First-principles data

Calculations on an extra Zn atom in phosphosilicate glass with one P to eight Si (charge 0, mean over cells' lowest sites) with r2SCAN+rVV10 on r2SCAN geometries (remark: not checked against measurements; the glass is a bond-switching model) yield a solution energy relative to bulk Zn of 1.07 eV and a solution energy referenced to the isolated Zn atom of -0.62 eV.
With optB88-vdW//rev-vdW-DF2, we obtain for the decomposition of surface-bound IrF$_6$ to surface-bound IrF$_5$ and fluorine adatom on Ir(211) (remark: this method puts whole depositions too far uphill) a surface reaction energy ΔE, each adsorbate in its own cell of -1.53 eV.
With r²SCAN, we obtain for an In atom (bonded to 6 O; 3.64 Å from the defect) at interstitial H (charge -1; as H on metal; nearest metals In at 1.8 Å, In at 1.9 Å, In at 2.6 Å, Zn at 3.2 Å and In at 3.6 Å) in amorphous InGaZnO$_4$ quenched at 270 K/ps (remark: such values missed their lab check, which had only other elements; a learned potential made the glass; usually not the lowest form at this charge) a ¹¹⁵In NQCC (C_Q) of -118 MHz and a quadrupolar asymmetry parameter η$_Q$ of 0.68.
With PBEsol on r2SCAN+rVV10 geometries, we obtain for a free-standing HfO$_2$ slab (parent phase: polar orthorhombic Pca21, orientation: (111), cation layers: 5) (polar axis c, with 1 × (OH⁻ added on the positive face and H⁺ added on the negative face) per 45 Å² cell) (remark: not checked against measurements) a surface energy σ (mean of both faces, relative to the crystal and free H2O at 0 K) of 1.00 J/m2, an energy above the monoclinic bulk (space group P21/c), with H$_2$O referenced to the free molecule at 0 K of 340.1 meV per cation, an energy of the uncleaved crystal above the bulk monoclinic phase (space group P21/c) of 60.0 meV per cation and a total-energy change per pair of compensating surface charges, relative to the bare film, with H$_2$O consumed (negative if favored) of -2.371 eV.
Calculations on pentanenitrile adsorbed on a-Al$_2$O$_3$ with an OH site density of 7.2 sites/nm² (1.11 nm² cell) with optB88-vdW//r2SCAN+rVV10 (remark: not checked against measurements; one patch of a glass that a learned potential made; the slab has a lower form) yield an adsorption energy of the intact molecule, negative when bound of -1.28 eV.
With ωB97M-V//ωB97X-D3(BJ), we obtain for the formation of [Ir(SiH$_3$)$_2$(acac)(CO)$_2$] by gas-phase oxidative addition of Si$_2$H$_6$ to [Ir(acac)(CO)$_2$] (acac: acetylacetonate) (remark: this method missed its lab check on activation energies) a H(TS) − H(separated reactants) at 298 K on the singlet (S = 0) surface of 71.3 kJ/mol.
With r2SCAN+rVV10//rev-vdW-DF2, we obtain for the reaction RuF2* → RuF* + F* on Ru/Si-terminated CsCl-type RuSi(110) (remark: the same calculation in rev-vdW-DF2 missed its lab check) an activation energy from the adsorbed reactant of 0.55 eV.
Calculations on SiHCl$_3$ adsorbed on the clean β-Ga$_2$O$_3$(010) surface (coverage 0.73 per nm², intact) with HSE06-D3//r2SCAN+rVV10 (remark: not checked against measurements; the surface is metastable, as it has a lower form; at best metastable, as a reacted form is lower in r2SCAN+rVV10) yield an adsorption energy E$_{ads}$ (negative = exothermic) of -2.20 eV.
Calculations on (Mg, Hf)-codoped w-GaN with Mg on 16.7% and Hf on 16.7% of cation sites (stress-free, one quasi-random Ga32Mg8Hf8N48 cell) with PBEsol (remark: the same calculation in r2SCAN+rVV10 missed its lab check) yield a high-frequency dielectric constant perpendicular to the c axis of 6.08 and an ε$_{zz}$^∞ (z ∥ c) of 6.32.
With LAK on r2SCAN geometries, we obtain for an O atom (bonded to 3 In; 1.72 Å from the defect) at interstitial H (charge +1; as a hydroxyl; nearest metals In at 2.5 Å, In at 2.7 Å, In at 2.8 Å, In at 2.8 Å and In at 2.9 Å) in amorphous InZnO_x (In/Zn = 5/1) (remark: such values missed their lab check; a learned potential made the glass; the sign means little, as η is near 1) a ¹⁷O C_Q of -3.38 MHz.
Calculations on interstitial F in amorphous In-Zn oxide (In:Zn = 1:5) (at a site where it rests at charge -1 as a fluoride ion, with F bonded to Zn at 1.95 Å, Zn at 2.04 Å, Zn at 2.10 Å, Fermi level at the conduction band minimum, against ½F2) with DD-PBE0 (remark: a learned potential made the glass; not checked against measurements; one site in one model) yield an E$_f$ (q = -1) of -2.92 eV.
With ωB97M-V/C-PCM//B3LYP-D4, we obtain for the water-induced splitting of the Si–N linkage of Si(NH$_2$)$_3$-NHSi(NH$_2$)$_3$ (a molecular model of silicon nitride) in aqueous media (3 further explicit waters, in pure water, associative path) (remark: this method missed its lab check) a Gibbs energy ΔG of the post-reactive complex relative to the reactants at infinite separation (25 °C) of -34.4 kJ/mol.
With r2SCAN+rVV10, we obtain for a C atom (bonded to 3 H and C; C-C 1.52 Å) of intact adsorbed acetylacetone (enol) on clean (0001) surface of β-Si$_3$N$_4$ (coverage 0.67 per nm²) (remark: the surface is metastable, as it has a lower form; at best metastable, as a reacted form is lower) a bonded C–H distance of 1.09 Å and a vertical position with respect to the top non-H surface atom prior to adsorption of 2.0 Å.
Calculations on elimination of neutral CH$_3$ from gaseous CHF$_2$OCH$_3$⁻ (a loosely bound anionic complex) to form CHF$_2$O⁻ (parent molecule: difluoromethyl methyl ether) with ωB97M-V//ωB97X-D3(BJ) (remark: not checked against measurements; the ion is at best metastable) yield a fragmentation energy at 0 K of 0.15 eV.
Calculations on the elementary step N(CH$_3$)$_2$* + * → CH$_3$NCH$_2$* + H* on RuAl(100) with Al termination with optB88-vdW//rev-vdW-DF2 (remark: the same calculation in rev-vdW-DF2 missed its lab check) yield an activation energy from the adsorbed reactant of 1.17 eV.
Calculations on gaseous ScBr (name: scandium monobromide) with ωB97M-V without VV10//ωB97X-D3(BJ) (remark: a ground state's spin is unsure) yield a μ of 4.00 D.
Calculations on the gas-phase dissociation GaEt2Cl → GaEt2 + Cl with CCSD(T)//ωB97X-D3(BJ) (remark: not checked against measurements) yield a bond strength (BDE, 0 K) of 4.74 eV.
Calculations on the elementary step SiH$_2$* + * → SiH* + H* on NbSi$_2$(10$\bar{1}$2) with Si termination with harmonic transition-state theory on r2SCAN+rVV10//rev-vdW-DF2 (remark: the same calculation in rev-vdW-DF2 missed its lab check on barriers) yield a log10 of the forward rate constant in s⁻¹ at 200 °C of 13.0, a log10 of the forward rate constant in s⁻¹ at 300 °C of 13.1, a log10 of the forward rate constant in s⁻¹ at 400 °C of 13.1 and a log10 of the reverse reaction rate per site in s⁻¹ at unit coverages and 300 °C of 8.9.
Calculations on Ni diffusion by exchange with a vacancy in Mo$_2$C (dimolybdenum carbide) [Pbcn] (on Mo's site, paired with a vacancy of Mo, axes a < c < b) with r²SCAN yield a nickel Bader net charge in the minimum-energy state of 0.27 e, a Ni magnetic moment in the lowest-energy configuration of 0.0 μB, a relaxation volume in the lowest-energy state of -7.9 Å^3 and a shortest Ni–C interatomic distance in the most stable configuration of 1.98 Å.
With r2SCAN with semicore states, we obtain for a Ga atom (bonded to 4 O at 1.85 to 1.92 Å) in a-InGaZnO (In:Ga:Zn = 1:1:2) (defect-free, quenched sample 3) (remark: such values missed their lab check; a learned potential made the glass) a gallium-71 quadrupolar coupling C_Q of 18.7 MHz.
Calculations on the dipolar dissociation (DD) channel e⁻ + BH$_3$(PH$_3$) → H⁻ + [BH$_2$(PH$_3$)]⁺ + e⁻ (gas phase) with CCSD(T)//ωB97X-D3(BJ) (remark: not checked against measurements) yield a thermodynamic threshold energy at 0 K of 9.82 eV.
With ωB97X-D3(BJ), we obtain for the gas-phase silylation reaction YCl$_3$ + SiH$_4$ → Y(SiH$_3$)Cl$_2$ + HCl a ΔS‡(298 K, 1 bar) relative to separated reactants on the singlet surface of -120.3 J/(mol K) and a ZPE(TS) − ΣZPE(isolated reactants) for the singlet path of -3.4 kJ/mol.
With RPBE, we obtain for Ni-doped Ta(110) with 0.25 ML Ni substituted in the surface layer (remark: the added element's arrangement is assumed) a work function Φ of 4.20 eV.
Calculations on the aqueous oxidation of the Si-Si bond of Si(GeH3)(SiH3)(OH)-SiH3 (a cluster model of SiGe) by peracetic acid (3 further explicit waters, etchant at 1 mol/L, multistep oxidation) with ωB97M-V/SMD//B3LYP-D4 (remark: this method missed its lab check) yield a relative electronic energy of the product complex (separated reactants set to zero) of -567.6 kJ/mol.